compound; space group; functional; remark; result
ZrNb2Mo; Immm; DFT-r2SCAN; -; "minimum Nb–Mo interatomic distance 2.74 Å; minimum Zr–Mo interatomic distance 2.89 Å"
orthorhombic LaPb₆O₇Br; Cmcm; r²SCAN+rVV10 shifted to the HSE06 gap; -; "long-wavelength refractive index 2.32; ε_inf 5.40; refractive index at a wavelength of 589 nm 2.46; Δn (long-wavelength limit) 0.059; birefringence value (Δn) at λ = 589 nm 0.080; Abbe number (νd) 12"
hexagonal Y₂TlRbS₄; P-6m2; r²SCAN+rVV10; -; "me* (DOS) 3.1 mₑ; Nc at room temperature 1.4e+20 cm^-3; energy separation between the two lowest conduction bands 0.11 eV; effective mass (holes) 0.94 mₑ; density of states effective mass of holes 1.6 mₑ; VB effective density of states at room temperature 5e+19 cm^-3"
SrGa2Se2S2; Cccm; r²SCAN + SOC; -; "valence-band spin splitting 0.00 meV; valence-band spin-splitting constant 0.00 eV Å; spin-orbit-induced spin splitting in the conduction band 0.00 meV; coefficient α of the linear-in-k spin splitting in the conduction band 0.00 eV Å"
cubic IrCo₂Si; F-43m; DFT-r2SCAN; -; formation energy -0.29 eV per atom
triclinic IrTb₆I₁₀; P-1; r²SCAN+rVV10 shifted to the HSE06 gap; -; "refractive index for 589 nm light polarised at an angle of 6° to the a-axis 2.18; real part of the refractive index at 589 nm with the electric field 16° off the b axis 2.53; refractive index approximately perpendicular to (001) at a wavelength of 589 nm 2.70"
hexagonal HfCl₃; P6₃/mcm; r²SCAN+rVV10; -; "5d orbital population per Hf atom (occupied states) 2.4; EF-referenced center of mass of the occupied Hf 5d partial DOS -5.17 eV; 3p orbital population per Cl atom (occupied states) 5.3; EF-referenced center of mass of the occupied Cl 3p partial DOS -6.20 eV"
rhombohedral SnSrO₃; R-3c; r²SCAN shifted to the HSE06 gap; -; "direct absorption edge (α = 1 μm⁻¹) 4.02 eV; calculated E_onset − Eg 0.54 eV; direct absorption edge (α = 10 μm⁻¹) 4.55 eV; direct optical absorption coefficient α at λ = 589 nm 0.00 per μm; ideal PCE at 0.5 μm absorber thickness (direct transitions only) 0.0 %"
cubic InAgTl₂F₆; Fm-3m; DFT-r2SCAN; -; "average Bader volume of Tl 29.4 Å^3; average Bader volume of Ag 17.8 Å^3; average Bader volume of In 10.8 Å^3; average Bader volume of F 14.7 Å^3"
hexagonal Hf₄C₃As; P6₃/mmc; DFT-r2SCAN; -; "G 151 GPa; Young's modulus E 366 GPa; lateral contraction ratio ν 0.21; density 12.1 g cm⁻³; bulk modulus under hydrostatic loading 209 GPa; universal anisotropic index 0.06"
Cs3LaSm2S6; C2/m; DFT-HSE06; 4f levels left out; calculated direct gap Eg^dir 3.33 eV
orthorhombic La₇C₂Bi₃; Cmmm; r²SCAN+rVV10; -; mean atomic volume 28.9 Å³ per atom
RaLaF5; C2/c; DFT-r2SCAN; -; "minimum La–F interatomic distance 2.40 Å; minimum Ra–F interatomic distance 2.78 Å"
AgV(SO4)2; C2/m; r²SCAN+U; -; "VB effective density of states at room temperature 7.5e+19 cm^-3; spacing between the uppermost valence band and the next one of like spin 0.30 eV; ΔE to VB top of opposite spin 0.40 eV"
TaNbCAs; P-6m2; DFT-r2SCAN; -; "C11 361 GPa; C12 124 GPa; C13 166 GPa; C33 391 GPa; C44 177 GPa"
orthorhombic C₇NBrF₄; Pna2₁; r²SCAN+rVV10; -; "convex hull distance ΔE_hull 343 meV atom⁻¹; cohesive energy of the solid 5.35 eV per atom; density 2.40 g cm⁻³"
monoclinic MnLiK₂O₄; C2/m; r²SCAN+U; -; "me* (DOS) 7.2 mₑ; Nc at room temperature 4.9e+20 cm^-3; energy separation to the next conduction band of the same spin 0.00 eV; opposite-spin CB edge relative to the overall CB minimum 0.73 eV; effective mass (holes) 5.3 mₑ; density of states effective mass of holes 3.5 mₑ"
orthorhombic Y₄SbP₂; Cmcm; r²SCAN+rVV10; -; "minimum Y–P interatomic distance 2.71 Å; minimum Y–Sb interatomic distance 3.04 Å"
orthorhombic MnNb₃; Immm; DFT-r2SCAN; -; "d ln M/d ln V 2.29; bulk modulus under hydrostatic loading 125 GPa"
Mg3PdPt2; P4/mmm; DFT-r2SCAN; -; worst-axis ρ0λ 14.1 ×10⁻¹⁶ Ω m²
monoclinic YLaCa₂S₄; P2/m; DFT-r2SCAN; -; "electric field gradient (EFG) Vzz at lanthanum nuclei -1.37 ×10²¹ V/m²; asymmetry parameter η of the La EFG tensor 0.69; unsigned quadrupole coupling constant (QCC) of La 6.83 MHz; frequency of the uppermost La NQR line 1.39 MHz; electric field gradient (EFG) Vzz at yttrium nuclei -0.84 ×10²¹ V/m²; asymmetry parameter η of the Y EFG tensor 0.20"
hexagonal Mg₂Ba₂Sb₂O; P6₃/mmc; r²SCAN+rVV10; -; "in-plane (ab) electron effective mass 0.25 mₑ; effective electron mass in the c direction 0.67 mₑ"
rhombohedral Zn₁₇ZrSc; R3m; DFT-r2SCAN; -; "3d orbital population per Sc atom (occupied states) 2.4; EF-referenced center of mass of the occupied Sc 3d partial DOS -1.68 eV; 4d orbital population per Zr atom (occupied states) 3.9; EF-referenced center of mass of the occupied Zr 4d partial DOS -1.96 eV; 3d orbital population per Zn atom (occupied states) 10; EF-referenced center of mass of the occupied Zn 3d partial DOS -7.98 eV"
tetragonal K₃VO₈; I-42m; DFT-r2SCAN; -; formation energy -1.43 eV per atom
orthorhombic AlOF; Pnma; DFT-r2SCAN; -; "hole effective mass along b 1.9 mₑ; hole mass parallel to the c-axis 2.6 mₑ"
orthorhombic SnLa₂N; Cccm; r²SCAN+rVV10; -; "mean net atomic charge of La from Bader analysis 1.53 e; mean net atomic charge of Sn from Bader analysis -1.35 e; mean net atomic charge of N from Bader analysis -1.71 e"
monoclinic MnNi₂Te₃; P2₁/m; r²SCAN+rVV10; -; DOS at the Fermi level (SOC included) 0.63 per eV per atom
monoclinic U₃Pb₂S₈; C2/m; r²SCAN+rVV10; -; total magnetic moment per atom 0.46 μ_B/atom
rhombohedral MnCoRb₂Cl₆; R-3m; r²SCAN+U; -; formation energy -1.74 eV per atom
monoclinic PuU₂Rb₂S₆; C2/m; DFT-HSE06; -; calculated direct gap Eg^dir 0.58 eV
orthorhombic Rh₅Sr₂B₄; Fmmm; DFT-r2SCAN; metallic, and in good metals electrons carry most of the heat; "electronic thermal conductivity κe at room temperature estimated using the Wiedemann-Franz law 16 W/mK; bulk-to-shear modulus ratio 1.86; longitudinal wave speed cL 5.97 km/s; shear sound velocity 3.34 km/s; average sound velocity 3.72 km/s; Debye characteristic temperature 457 K; minimum lattice thermal conductivity κ_min 1.2 W/mK"
LaMgZn10; Pmmm; DFT-r2SCAN; -; "unscreened free-electron (Drude) plasma energy 5.02 eV; lowest principal unscreened plasma frequency 3.93 eV; energy of the lowest-lying plasmon 12.06 eV; quasi-static Q_LSPR (−ε1/ε2) at 633 nm 0.28; solar absorptance αs (opaque) 32 %; daylight transmittance of a 10 nm film 14 %"